| Compound | Symmetry | System | Theory | Remark | Result |
|---|---|---|---|---|---|
| wurtzite beryllium telluride | P6<sub>3</sub>mc | under biaxial strain of +0.75% in the (11-20) plane | PET-OMat-S (machine-learned potential) | - | ΔE vs. the undeformed cell 0.981 meV per atom; average in-plane stress (tensile positive) 0.929 GPa |
| Ruddlesden-Popper barium orthostannate | I4/mmm | [001]–[100] shear strain: +1.5% | MS1 | - | ΔE vs. the undeformed cell 0.521 meV per atom; tangential stress 0.744 GPa |
| Cd2SnGeP4 | I-4 | +2.4% biaxial strain in the (100) plane | DFT-LDA | - | ΔE vs. the undeformed cell 7.587 meV per atom; average in-plane stress (tensile positive) 2.227 GPa |
| hexagonal LiPSr | P-6m2 | under biaxial strain of -2.4% in the (11-20) plane | SG4 | - | ΔE vs. the undeformed cell 9.320 meV per atom; average in-plane stress (tensile positive) -2.857 GPa |
| monoclinic At<sub>5</sub>Cs<sub>2</sub>Li<sub>3</sub> | C2/m | under biaxial strain of +1.2% in the (100) plane | PET-MAD-S 1.6 (machine-learned potential) | doubtful: it relaxed to a cell whose proportions differ from the given one's by over 8% | ΔE vs. the undeformed cell 0.575 meV per atom; average in-plane stress (tensile positive) 0.168 GPa |
| tetragonal Al<sub>2</sub>Ru | I4/mmm | uniaxial [110] strain of -1.5% | hybrid DFT (HSE06) | - | ΔE vs. the undeformed cell 3.221 meV per atom; axial stress under uniaxial loading (tensile positive) -5.083 GPa |
| KHg2InSe4 | I222 | +4.5% shear strain between [100] and [010] | DFT (r2SCAN) | - | ΔE vs. the undeformed cell 2.726 meV per atom; tangential stress 0.617 GPa |
| rhombohedral As<sub>2</sub>SSe<sub>2</sub> | R-3m | under biaxial strain of -1.5% in the (0001) plane | CHGNet 0.3.0+D3(BJ) (machine-learned potential) | - | ΔE vs. the undeformed cell 0.962 meV per atom; average in-plane stress (tensile positive) -0.451 GPa |
| L10 AuCu | P4/mmm | +1% uniaxial strain along [100] | PET-OMAD-S (machine-learned potential) | - | ΔE vs. the undeformed cell 0.336 meV per atom; axial stress under uniaxial loading (tensile positive) 0.708 GPa |
| tetragonal LaLuO<sub>8</sub>V<sub>2</sub> | I-4m2 | under biaxial strain of -0.5% in the (001) plane | rMS-RPBEl | - | ΔE vs. the undeformed cell 0.642 meV per atom; average in-plane stress (tensile positive) -0.993 GPa |
| AgZnVO4 | I-4 | +1.6% biaxial strain in the (100) plane | SevenNet-0 (machine-learned potential) | - | ΔE vs. the undeformed cell 1.450 meV per atom; average in-plane stress (tensile positive) 0.914 GPa |
| hexagonal GaHfPt<sub>2</sub> | P6<sub>3</sub>/mmc | under biaxial strain of -0.75% in the (11-20) plane | PET-OMAD-S (machine-learned potential) | - | ΔE vs. the undeformed cell 1.760 meV per atom; average in-plane stress (tensile positive) -2.232 GPa |